r2SCAN, of the electrons alone, at long wavelengths gives Ag2CdSiTe3Se [Cm] a birefringence δ of 0.111 and a RI of 2.968.